formula  space group  system  theory  remark  result
monoclinic hafnium(IV) oxide  -  Se-for-O substitution, O site, CN = 4 (Hf), d_avg = 2.20 Å, M = 0 μB (q = +6), 1 μB (q = +5), metastable at q = +6  r²SCAN  it has rearranged away from the named sites; one charge is never the lowest (negative U); an unsure charge correction; one vibration describes it poorly; one charge would lose its carrier to a band; from an extrapolated curve; such values missed their lab check  Huang–Rhys factor on the q = +6 potential energy surface, starting from the q = +5 structure 60
alpha-quartz SiO2  P3221  interstitial H next to interstitial O, net spin 1 μB at charge 0 and 0 μB at charge -1, in a metastable form at charge 0  HISS  one vibration describes it poorly; such values missed their lab check  Huang–Rhys factor on the q = 0 potential energy surface, starting from the q = -1 structure 61; effective phonon energy ħΩ in charge state 0, along the 0/-1 configuration coordinate 33 meV; Huang–Rhys factor on the q = -1 potential energy surface, starting from the q = 0 structure 68; effective phonon energy ħΩ in charge state -1, along the 0/-1 configuration coordinate 42 meV